Computed values

When tungsten mononitride [I4₁md] is calculated with LDA+SOC, the density of states N(E) averaged over approximately E_F ± 0.2 eV is 0.381 states/eV per atom and the average Fermi velocity is 5.653 10⁵ m/s.